First-principles data

formula & symmetry & functional & atomic volume [Å^3/atom] \\
\hline
CeLuGa2O6 & R32 & SevenNet-l3i5 (machine-learned potential) & 11.5 \\
Ti2CoIn & C2/m & PET-OMat-S (machine-learned potential) & 16.9 \\
YSc3Al4O12 & Pm & GGA-PBEsol & 9.5 \\
Cs2PdTe2 & Pbam & vdW-DF3-opt1 & 36.7 \\